DFT results

Task: estimate the PBEsol at r²SCAN's lattice result for the (B_Mg–V_O) defect complex in rock-salt magnesium monoxide (charge 0, Cs symmetry, local vibrational mode: the 2nd highest of 2, an asymmetric O-B-O stretch) (remark: its lab check passed, but had no case like this; may lie within the host's longitudinal optical band).
Answer: harmonic wavenumber 779 cm-1

Task: estimate the r²SCAN on HSE06 geometries result for La on Hf's site in HfSiO4 (I41/amd) (charge 0, spin 1/2, about C1 symmetry, nucleus: Si with 4 O at 1.61 to 1.66 Å, 2.85 Å from the atom with the most spin) (remark: the defect's images may have set the spin's place).
Answer: net spin on the atom (in its Voronoi cell) -0.004 electrons

Q: What does rev-vdW-DF2 give for SiH3SiH2 adsorbed on Ru/Si-terminated CsCl-type RuSi(110) precovered with 16.5 Ru per nm² (simulation cell of 0.97 nm² in the surface plane) (remark: the program warned about an electronic state; an adsorbed state may be short-lived)?
A: The net Bader charge on the adsorbate is 0.28 e, the work function change on adsorption is -0.23 eV and the highest harmonic wavenumber of the adsorbate is 2152 cm-1.

Task: estimate the TASK on r²SCAN geometries result for Sn-substituted InN (P63mc, In-site dopant fraction 6.25%, dopant concentration 2.0×10²¹ cm⁻³) (periodically repeated neutral dopants, lattice constants fixed at the undoped r2SCAN values, no SOC) (remark: not checked against measurements).
Answer: Fermi level above the conduction band edge 2.078 eV

Q: What does r²SCAN on r²SCAN+rVV10 geometries give for an O atom (in HO2; bonded to O, and to Si of the surface) of reacted O3 (split into OH (with H from the slab, on Si) and HO2 (with H from the slab, on Si)) on α-cristobalite SiO2(101) with 4.9 Si-H groups per nm² (coverage 0.61 × 10¹⁴ cm⁻²) (remark: other products may be lower; less sure, as electrons probably drifted into a level that the hole pulls down)?
A: The Bader charge of O (with the core hole, counting its charge) is -0.41 e and the adsorbate's gain of Bader electrons with the core hole (which overstates the charge transfer) is 0.22.

Q: What does DD-PBE0 on HSE06 geometries give for Ni_Si in 3C-carborundum (3C polytype, charge -1, spin 3/2, about Td symmetry, nucleus: Ni with 4 C at 1.98 Å, part of the defect and with the most spin) (remark: transition-metal guests' couplings missed their lab check; much of the isotropic part may be the PAW potential's error; the orbital term is left out, and may be large)?
A: The isotropic ⁶¹Ni hyperfine coupling a is 33.9 MHz.

Task: estimate the HSE06 on r²SCAN geometries result for rutile GeO2 (P42/mnm) doped with Sb on 6.25% of the Ge sites (2.2×10²¹ cm⁻³) (periodically repeated neutral dopants, lattice constants fixed at the undoped r2SCAN values, no SOC) (remark: this method missed its lab check).
Answer: Fermi level above the valence band edge 5.013 eV, rise of the absorption edge 1.596 eV, optical effective mass of the electrons 0.517 m_e and unscreened plasma energy 2.44 eV

Q: What does r²SCAN+rVV10 give for the SrVO3(001)/Pca2_1-Hf0.5Zr0.5O2(001)/SrVO3(001) heterostructure in short circuit with VO2 electrode termination at both interfaces (8 cation planes thick, ordered alloy, cubic perovskite SrVO3 strained to fit the film, abrupt single-domain model, polarization counted from cubic fluorite) (remark: the same calculation in HSE06 missed its lab check; the electrode is strained by up to 6.8%; an electrode reconstructed; sensitive to spin)?
A: The hole barrier (interface that the polarization points toward) is 1.72 eV.

Task: estimate the r²SCAN+rVV10 result for calcium- and niobium-codoped wurtzite GaN, with 25% and 12.5% of cation sites occupied, respectively (cell relaxed to zero stress, single Ga30Ca12Nb6N48 SQS, all units switched together via the layered hexagonal phase) (remark: not checked against measurements).
Answer: switching barrier 211.9 meV per formula unit, energy of the reversed state relative to the start, with the dopants left in place 12.2 meV per formula unit and spontaneous polarization (half the charge switched along c) 116.9 μC/cm²

Task: estimate the HSE06 result for the (N_O–S_O) defect complex in B4 zinc monoxide (charge +2, spin 1/2, about C1 symmetry, nucleus: Zn with 3 O at 1.95 to 1.97 Å and 1 N at 2.05 Å, 2.05 Å from the atom with the most spin) (remark: the isotropic part lacks core polarization).
Answer: isotropic ⁶⁷Zn hyperfine coupling a -9.84 MHz and axial ⁶⁷Zn hyperfine coupling b (A∥ = a + 2b) 1.12 MHz

Task: estimate the HSE06 on r²SCAN geometries result for an O atom (bonded to 1 In and 3 Zn at 1.92 to 2.16 Å) in amorphous In-Zn mixed oxide with a molar In-to-Zn ratio of 1:1 (defect-free quenched configuration #6) (remark: such values missed their lab check; a learned potential made the glass).
Answer: quadrupole coupling C_Q of ¹⁷O -1.99 MHz

Task: estimate the optB86b-vdW on r²SCAN geometries result for Ir migration by the vacancy mechanism in TaN (P-62m) (on Ta's site, paired with a vacancy of Ta) (remark: the same calculation in r2SCAN missed its lab check; may not be converged with the cell's size).
Answer: activation energy of diffusion at a fixed vacancy concentration 3.49 eV

Task: estimate the PBEsol ΔSCF on r²SCAN+rVV10 geometries result for a Si atom (in F3Si; bonded to 3 F, and to O of the surface) of reacted SiF4 (split into F3Si (on Hf and O) and F (on Hf)) on (001) facet of monoclinic-phase HfO2, fluorinated to 7.6 bridging F per nm² (coverage 0.95 × 10¹⁴ cm⁻²) (remark: not checked against measurements; one of several forms of this termination; the surface is metastable, as it has a lower form; other products may be lower).
Answer: core-level Si 2p3/2 binding-energy shift (relative to Si bonded to 4 F in gaseous SiF4) -1.59 eV

Q: What does r²SCAN + transition-state theory give for H interstitial in amorphous In-W-Zn-O (In:W:Zn = 3:1:2) (number of atoms: 155, sample index: 5) (remark: a learned potential made the glass; the activation energy is too high, to judge by measurements on In-Ga-Zn oxides)?
A: The activation energy of the defect's diffusivity (charge +1, 100 to 400 °C) is 1.19 eV and the log10 of the diffusivity's Arrhenius prefactor in cm²/s (charge +1, 100 to 400 °C) is -1.9.

Q: What does DD-r²SCAN give for a vacancy of La in rhombohedral LaAlO3 (R-3c) (net spin 2 μB at charge -1 and 1 μB at charge -2) (remark: such values missed their lab check)?
A: The effective phonon energy (charge -1, along the -1/-2 configuration coordinate) is 24 meV, the relaxation energy (charge -2, from the geometry of charge -1) is 1.41 eV, the Huang Rhys factor (charge -2, from the geometry of charge -1) is 45, the effective phonon energy (charge -2, along the -1/-2 configuration coordinate) is 27 meV and the emission width at 0 K (electron capture at charge -1) is 0.54 eV.

Q: What does transition-state theory with Eckart tunneling on ωB97M-V//ωB97X-D3(BJ) give for the protonolysis reaction Ta(CH3O)(CH3)3Cl(g) + CH3OH(g) → Ta(CH3O)2(CH3)3(g) + HCl(g) (remark: this method missed its lab check on rates)?
A: The log10 of the reaction probability per collision (100 °C, high-pressure limit) is -7.7, the log10 of the reaction probability per collision (200 °C, high-pressure limit) is -7.2, the log10 of the reaction probability per collision (300 °C, high-pressure limit) is -6.8 and the log10 of the reaction probability per collision (400 °C, high-pressure limit) is -6.5.